Simulation summary

At the rev-vdW-DF2 level, an ordered monolayer of the silanetriol C7H10O3Si (O-H* + R-Si(OH)3 → O-Si(OH)2R* + H2O, R = benzyl) on α-quartz SiO2(0001) with 9.7 geminal silanols per nm² (3.25 molecules per nm², 2 per cell) (remark: the silanes aren't cross-linked) shows a mean number of bonds to the surface of 1 per molecule and a mean bond length from the molecule's Si to the surface's O of 1.66 Å. At the rev-vdW-DF2 level, an ordered monolayer of the carboxylic acid C7H6O2 (R-COOH → RCOO* + H*, R = phenyl, H* on a surface anion) on pristine AlN(10-10) (Γ = 2.59 molecules nm⁻², 2/cell) shows a mean number of bonds to the surface of 2 per molecule and a mean bond length from the molecule's O to the surface's Al of 1.88 Å. According to rev-vdW-DF2, an ordered monolayer of the phosphonic acid C6H2F5O3P (R-PO(OH)2 → RPO3H* + ½ H2, R = pentafluorophenyl) on pristine (111) facet of Au (Γ = 3.43 molecules nm⁻², 2/cell) (remark: without the herringbone reconstruction) has a mean number of bonds to the surface of 2 per molecule and a mean bond length from the molecule's O to the surface's Au of 2.32 Å. According to rev-vdW-DF2, an ordered monolayer of the thiol C6H6S (R-SH → RS* + H*, R = phenyl, H* on a surface anion) on pristine MgO(100) (Γ = 4.55 molecules nm⁻², 2/cell) (remark: protons moved, so the layer isn't quite the equation's product) has a mean number of bonds to the surface of 1 per molecule and a mean bond length from the molecule's S to the surface's Mg of 2.72 Å.